First-principles data

1. HfSnSe2Te2 (Pm): rev-vdW-DF2 formation energy per atom -0.6 eV atom⁻¹
2. GaAlNAs (R3m): GGA-PBE N(E) within ~0.4 eV of E_F 0.146 states/eV per atom
3. Mo2TeS3 (Cm), two-dimensional (2D) nanosheet, 1-layer slab: DFT-LDA theoretical band gap E_g 1.4 eV
4. TaNb3C4 (P-6m2), V_Ta^{0} center, pure-element reservoirs, 32-atom supercell: GGA-PBE (remark: doubtful: it includes the strain energy of another functional's geometry) formation energy 4.4 eV